Simulation summary

LAK on r2SCAN geometries gives a Ga atom (with a share of the trapped electrons; neighbours O at 1.81, 1.93 and 1.93 Å; nearest metal Ga at 2.52 Å; 1.5 Å from the defect) at an O vacancy (charge 0; the missing O was bonded to 2 Ga and 1 Zn; nearest metals Ga at 1.5 Å, Ga at 1.6 Å, Zn at 2.0 Å, Zn at 2.7 Å and Zn at 3.6 Å) in amorphous gallium zinc oxide with an atomic Ga:Zn ratio of 1:2 (remark: such values missed their lab check; a learned potential made the glass) a C_Q (e²qQ/h) of ⁷¹Ga of 24.7 MHz and a quadrupole asymmetry parameter η of 0.84.
transition-state theory on optB88-vdW//r2SCAN+rVV10 gives the reaction O-H* + Hf(MeCp)2Me(OMe) → O-Hf(MeCp)2(OMe)* + CH4 (Hf(MeCp)2Me(OMe) = methoxo(methyl)bis(methylcyclopentadienyl)hafnium) at a full inhibitor layer of acetic acid (bound by AcOH + OH* → C2H3O2* + H2O; 3.4 per nm²) on amorphous SiO₂ with 4.1 OH/nm² (1.45 nm² supercell, gas pressure 10 Pa) (remark: not checked against measurements; one patch of a glass that a learned potential made; the slab has a lower form; with estimated vibrations) an Arrhenius activation energy for reaction from the adsorbed state (250 °C) of 1.64 eV, a log10 of the first-order rate constant for reaction of the adsorbed species, in s⁻¹, at 250 °C of -4.4 and a log10 of the reactive sticking coefficient at 250 °C of -13.3.
ωB97X-D3(BJ) predicts that gaseous AlMe(OMe)2⁺ (doublet, cation of: dimethoxo(methyl)aluminium) has an Al partial atomic charge (Hirshfeld) of 0.78 e, a q_Hirshfeld(CH₃) of -0.04 e, a Hirshfeld charge of the least positive methoxo (OCH₃) ligand of -0.14 e, a max. Hirshfeld charge per OMe ligand of 0.40 e, a Hirshfeld Nα − Nβ for the Al atom of 0.02 and a Hirshfeld spin population ρs(CH₃) of 0.00.
ωB97M-V/SMD//B3LYP-D4 with no outer waters and a literature proton hydration energy predicts that the acid-base equilibrium Ce(C₆H₄O₂)(H₂O)₇⁺ = Ce(C₆H₄O₂)(OH)(H₂O)₄⁰ + 2 H₂O + H⁺ in aqueous medium (ligand, in any protonation state: catecholate) (remark: this method missed its lab check; the method's mean absolute error on like measurements is 4.1 log units) has an ionisation constant pKa at 25 °C of 10.3 and a standard Gibbs energy of reaction (ΔrG°) at 25 °C of 58.7 kJ/mol.
r²SCAN gives the fcc Ir(111) / D022 Al3Nb(112) junction (bottom-to-top order, 13:3 surface-cell match, maximum strain 2.2%, 21° twist between close-packed rows of successive crystals) (remark: an idealized interface) a d_int between the lower Ir and the upper Al₃Nb of 2.24 angstrom, an interfacial Ir-Al bond length (shortest), lower Ir and upper Al₃Nb of 2.42 angstrom and an interfacial Ir-Nb bond length (shortest), lower Ir and upper Al₃Nb of 2.54 angstrom.
r2SCAN on HSE06 geometries gives the (V_Si + F_C) complex in 4H-carborundum (4H polytype, charge 0, spin 1/2, on the hexagonal site of C and the quasi-cubic site of Si, about C1 symmetry, nucleus: Si with 4 C at 1.83 to 1.90 Å, 1.83 Å from the atom with the most spin, the 2nd highest in isotropic coupling's size of 3 such) a ∫(ρ↑ − ρ↓) dV over the atom's Voronoi cell of 0.001 electrons.
r2SCAN on r2SCAN+rVV10 geometries gives an unsupported 4-cation-layer ZrO₂ (100) slab cleaved from the antipolar Pbca phase (indexing cell: 10.1 × 5.3 × 5.1 Å, adsorbates: none) (remark: not checked against measurements) a surface energy (mean of both faces) of 1.87 J/m², a relative energy ΔE referenced to monoclinic P21/c bulk of 821.2 meV per cation, a relative energy of the parent bulk polymorph, referenced to bulk monoclinic P21/c of 39.8 meV per cation and a magnitude of the vacuum-level offset between the two faces of 0.00 eV.
r2SCAN+rVV10 predicts that an N atom (bonded to 2 C and Si, and to Mo of the surface) of intact adsorbed SiMe3(NMe2) on bare Mo(110) (coverage 0.89 per nm²) (remark: at best metastable, as a reacted form is lower) has a length of the N–C bond of 1.48 angstrom, a length of the N–Si bond of 1.82 angstrom, an adsorbate–substrate bond distance d(N–Mo) of 2.43 angstrom and a perpendicular height above the outermost heavy atom of the adsorbate-free substrate of 2.5 angstrom.
RPBE + a wind-force scattering model gives the exchange of a solute Re atom with a neighboring Cu vacancy in copper [No. 225] (d = 2.53 Å, Δ(x, y, z) = (0, 0.5, 0.5) in fractional coordinates) (remark: the same calculation in r2SCAN missed its lab check; not relaxed in its magnetic state) a K (= Z*w·ρ, j ∥ jump direction, negative along the electron flow) of -983 μΩ cm.
ωB97X-D3(BJ) predicts that gaseous [(GaH3)2]⁻ (doublet, rearranged, anion of: gallium trihydride dimer) has a Hirshfeld net atomic charge on each gallium of 0.06 e, a Hirshfeld net atomic charge on each hydrogen of -0.19 e, a Hirshfeld spin population on each Ga atom of 0.40 and a Hirshfeld spin population on each H atom of 0.04.
r2SCAN+rVV10 predicts that polar orthorhombic (Pca21) ZrO2 with Ce on 12.5% of the cation sites, with the dopants filling adjacent cation planes in turn, normal to the polar phase's b axis (stress-free, Zr28Ce4O64 cell, uniform polarization reversal with the polar and spacer layers swapping roles) (remark: this method missed its lab check; real films switch at far lower fields) has an intrinsic Ec from the steepest slope of the path (forward) of 6.1 MV/cm and a theoretical intrinsic coercivity from the steepest slope of the polarization-reversal path, backward of 6.2 MV/cm.
harmonic transition-state theory on r2SCAN+rVV10//rev-vdW-DF2 predicts that the surface reaction OSiO* → SiO* + O* on the Si-terminated IrSi(011) surface (axes b < a < c) (remark: the same calculation in rev-vdW-DF2 missed its lab check on barriers) has a log10(kf/s⁻¹) at 200 °C of -1.9, a log10(kf/s⁻¹) at 300 °C of 0.8, a log10(kf/s⁻¹) at 400 °C of 2.7 and a log10 of the reverse rate coefficient in s⁻¹ per surface site at 300 °C, for unit coverages of the reacting species of 11.6.
harmonic transition-state theory on r2SCAN+rVV10//rev-vdW-DF2 gives the reaction SiCl2CH3* → SiClCH3* + Cl* on Ni-terminated δ-Ni2Si(100) (axes b < a < c) (remark: the same calculation in rev-vdW-DF2 missed its lab check on barriers) a log10(kf/s⁻¹) at 200 °C of 10.0, a log10(kf/s⁻¹) at 300 °C of 10.4, a log10(kf/s⁻¹) at 400 °C of 10.7 and a log10 of the reverse rate coefficient in s⁻¹ per surface site at 300 °C, for unit coverages of the reacting species of 9.8.
HSE06 predicts that a substitutional H on an O site in amorphous gallium zinc oxide (Ga/Zn = 1/1) (average over sites) (remark: a learned potential made the glass; not checked against measurements; the RPA puts such levels lower in energy; some of its traps are shallow in r2SCAN, and may ionise in a larger cell) has a (+/-) CTL below the CBM of -0.15 eV and a CTL (+1/-1) depth from the CBM, including any downhill hop at each charge of -0.20 eV.
PBEsol + SOC + Landauer transport gives the C54 TiSi2(001) / CsCl-type IrAl(110) junction (layers listed bottom to top, 5:8 surface-cell match, strain up to 1.2%, close-packed rows of each crystal rotated 23° from those of the previous one, a < b < c setting) (remark: the same calculation in r2SCAN missed its lab check on sharp joins of pure metals; an idealized interface) a Sharvin-corrected specific resistance of 6.35 fΩ m², an average electron backscattering probability at the interface for incidence from the lower TiSi₂ of 78.7 %, an average reflection probability of electrons arriving from the overlying IrAl of 63.3 % and a ballistic Landauer conductance per unit area of 0.1118 ×10¹⁵ S/m².
r²SCAN gives an In atom (with a share of the trapped electrons; neighbours O at 2.20, 2.24 and 2.30 Å; nearest metal In at 2.89 Å; 1.87 Å from the defect) at an O vacancy (charge 0; the missing O was bonded to 4 In; nearest metals In at 1.9 Å, In at 2.1 Å, In at 2.3 Å, In at 3.0 Å and Ga at 3.2 Å) in amorphous In-Ga oxide (In:Ga = 3:1) (remark: such values missed their lab check, which had only other elements; a learned potential made the glass; it may ionize in a larger cell) a ¹¹⁵In quadrupolar coupling constant C_Q of -351 MHz and a quadrupole asymmetry parameter η of 0.35.
PBEsol on r2SCAN+rVV10 geometries predicts that the 8-formula-unit CaTiO₃ perovskite supercell with 1 Y substituted for Ca and 1 Al for Ti (P1, one SQS, σij = 0, pseudocubic frame with a ≤ b ≤ c) (remark: this method missed its lab check) has an optical relative permittivity parallel to a of 5.90, a high-frequency dielectric constant along b of 5.95 and a high-frequency dielectric constant along c of 5.84.
transition-state theory on optB88-vdW//r2SCAN+rVV10 (no better than guessing on published processes) gives the initial uptake of MoCl5 after the inhibitor benzenethiol (100 Pa; a layer with a one-molecule gap in each cell wherever it stays) on bare W(110) versus amorphous Si3N4 with 4.3 NH2 and 4.3 NH per nm² (precursor at 10 Pa) (remark: r2SCAN+rVV10 missed its lab check on sticking probabilities; first steps on ideal surfaces, not a film's selectivity; one patch of a glass that a learned potential made; the slab has a lower form; this approach missed its lab check on selectivity; uptake on Si3N4 may be too high; uptake on W(110) is rough) a log10(R_W(110)/R_Si₃N₄) for uptake at 250 °C of 0.0, a log10(R_W(110)/R_Si₃N₄) for uptake at 400 °C of 0.2 and a log10(R_W(110)/R_Si₃N₄) for uptake at 550 °C of 0.9.
ωB97M-V/SMD//B3LYP-D4 predicts that Ge–O bond cleavage in Ge(OH)₃-OSi(OH)₃ (a cluster model of SiGe oxide) by HCl in aqueous solution (3 additional explicit water molecules, 1 M preassociated etchant, associative pathway) (remark: this method missed its lab check) has a Δ‡G at 25 °C (greatest increase from the reactants or any preceding local minimum) of 23.4 kJ/mol and a decadic logarithm of the Eyring–Polanyi rate per bond in s⁻¹ at 25 °C with the pre-formed etchant complex at 1 mol dm⁻³ of 8.7.
r2SCAN + SOC + Boltzmann transport with a constant relaxation time gives Rh8Zn5B4 [Cmmm] (r2SCAN structure, axes c < a < b) (remark: the same calculation in r2SCAN missed its lab check on Hall coefficients for a constant mean free path; so anisotropic that a polycrystal's value can lie far from the mean) a 295 K ordinary Hall coeff. (low field, B along a, − for electrons, + for holes) of 3.97 ×10⁻¹⁰ m³/C, an ordinary Hall effect (OHE) coefficient in a weak b-axis magnetic field at 295 K (negative for electrons) of 0.630 ×10⁻¹⁰ m³/C, a weak-field ordinary Hall constant at 295 K for a c-axis field (positive if hole-like) of -0.308 ×10⁻¹⁰ m³/C and an ordinary ⟨RH⟩ (295 K, B → 0, orientation average) of 1.43 ×10⁻¹⁰ m³/C.
r²SCAN gives a Zn atom (bonded to 4 O; 3.31 Å from the defect) at an O vacancy holding one H (charge +1; as H on metal; the missing O was bonded to 3 In and 1 Ga; nearest metals Ga at 1.9 Å, In at 2.2 Å, In at 2.4 Å, In at 2.6 Å and Zn at 3.3 Å) in amorphous InGaZnO4 of low density (5.53 g/cm³) (remark: such values missed their lab check; a learned potential made the glass; includes a lasting rearrangement of the glass) a ⁶⁷Zn quadrupole coupling constant (C_Q) of -26.0 MHz and a quadrupole asymmetry parameter η of 0.82.
r²SCAN gives the (V_N + Ge_Si) complex in beta-trisilicon tetranitride (N site type: 3 × Si at mean 1.73 Å, spin polarization 1 μB at q = 0 and 0 μB at q = -1, metastable minimum used for q = -1) (remark: such values missed their lab check) a relaxation energy in charge state 0, from the equilibrium geometry of charge state -1 of 1.02 eV, a mean number of phonons emitted (Huang–Rhys factor) on relaxing in charge state 0 from the charge -1 geometry of 26, an effective vibrational quantum ħΩ at charge 0 along the generalized coordinate Q between charge states 0 and -1 of 34 meV, a relaxation energy in charge state -1, from the equilibrium geometry of charge state 0 of 1.06 eV, a mean number of phonons emitted (Huang–Rhys factor) on relaxing in charge state -1 from the charge 0 geometry of 25 and an effective vibrational quantum ħΩ at charge -1 along the generalized coordinate Q between charge states 0 and -1 of 36 meV.
HISS gives the nitrogen-decorated oxygen vacancy close to the a-Al₂O₃/bixbyite-In₂O₃(001) interface (7.3 Å inside the bixbyite In₂O₃ layer, measured from interface 1) (remark: one site in one model; shallow levels aren't counted; includes a wider rearrangement of the stack) a net charge of the most stable defect state at EF − EV = 0 in bixbyite In₂O₃ of 3 e and a charge state of lowest formation energy with EF at the CBM of In₂O₃ in the bixbyite structure of -1 e.
HSE06 gives Ta on Mo's site beside O on S's site in free-standing monolayer 2H-MoS2 a lowest-energy charge state for a mid-gap Fermi level of -1 e, a highest thermodynamically stable charge state of 0.00 e and a lowest stable charge state of -1 e.
transition-state theory on optB88-vdW//r2SCAN+rVV10 gives bis(cyclopentadienyl)ruthenium adsorbed on bare W(110) slab (surface cell area 1.13 nm²) (remark: not checked against measurements; crowded by its periodic images; the adsorbed molecule has a nearly broken bond) an activation energy of non-dissociative desorption at 250 °C (Arrhenius) of 2.86 eV, a 150 °C rate constant for desorption as the intact molecule, as log10(k/s⁻¹) of -16.0, a 250 °C rate constant for desorption as the intact molecule, as log10(k/s⁻¹) of -9.5, a 350 °C rate constant for desorption as the intact molecule, as log10(k/s⁻¹) of -5.1 and a 450 °C rate constant for desorption as the intact molecule, as log10(k/s⁻¹) of -2.0.
r2SCAN-D4//ωB97X-D3(BJ) gives gaseous CF3CF2CHF2 (name: 1,1,1,2,2,3,3-heptafluoropropane) (remark: this method's mean absolute error is over its lab check's limit) an ionisation energy (vertical) of 12.07 eV.
r2SCAN-D4/SMD//B3LYP-D4 gives Ga–Sb bond cleavage in GaCl₂(H₂O)-SbH₂ (a cluster model of GaSb) by HF in aqueous solution (3 added explicit waters, c(etchant) = 1 mol/L, via initial addition of the new group to the metal) (remark: this method missed its lab check; the metal has fewer neighbors than in many solids, so may react far more easily than its film; the metal may hold too few waters; ωB97M-V's barriers on metals are below measured ones) a Δ‡G at 25 °C (greatest increase from the reactants or any preceding local minimum) of 72.7 kJ/mol and a per-bond log10 TST rate (rate in s⁻¹) for 1 M etchant at T = 25 °C of 0.0.
DD-r2SCAN predicts that the (Ti_Al + C_N) complex in 2H-aluminium nitride (most stable configuration of each charge state) (remark: not checked against measurements) has an Ω_rel for q = -1 with EF at the valence-band maximum of 9.0 Å³, a defect relaxation volume in charge state -1 at EF = E_CBM of 2.0 Å³, a linear strain dependence of the formation energy under in-plane biaxial tension on (001), defect charge -1, Fermi level pinned at the valence band edge of -336 meV/%, a lowest slope of formation energy vs. tensile strain among defect orientations, uniaxial stress along [100], charge -1, Fermi level at the valence band maximum of -136 meV/% and a max ∂E_form/∂ε for [100] uniaxial stress, tension positive, maximum taken over orientations, charge state q = -1, εF = VBM of -111 meV/%.
r2SCAN+rVV10 gives Hf₀.₅Zr₀.₅O₂:Ti (9.38 cat%) in the monoclinic P21/c phase (cell and ions relaxed to zero stress, single Zr₁₅Hf₁₄Ti₃O₆₄ SQS cell) (remark: not checked against measurements) a mean high-frequency relative permittivity of 4.91.
ωB97M-V//ωB97X-D3(BJ) gives gaseous Mo(NtBu)2Me2 (name: bis(tert-butylimido)dimethylmolybdenum) a proportion of N 2p character in the vertically ionised molecular orbital of 60 %, a proportion of C 2p character in the vertically ionised molecular orbital of 30 % and a r_rms (ionized orbital, vertical ionization) of 2.2 angstrom.
scalar-relativistic ωB97M-V predicts that an isolated pair of neutral Sb and Ta atoms (lowest electronic state found, relative to the separate atoms) (remark: not checked against measurements; lacks spin-orbit coupling, which matters here) has a V(r = 1.8 Å) of 8.732 eV, a V(r = 2 Å) of 1.567 eV, a V(r = 2.2 Å) of -1.319 eV and a V(r = 2.4 Å) of -2.071 eV.
r2SCAN+rVV10//rev-vdW-DF2 predicts that the reaction CH2NC* + O* → CHNC* + OH* on Ni(111) (remark: the same calculation in rev-vdW-DF2 missed its lab check) has an Ea relative to separately adsorbed reactants of 1.25 eV.